According to DFT-HSE06, DyY2PdIn5 [No. 38] (remark: doubtful: it includes the strain energy of another functional's geometry) has an E_mix (ref. Y3PdIn5 and Dy3PdIn5, both P-62m) of -1.600 meV atom⁻¹.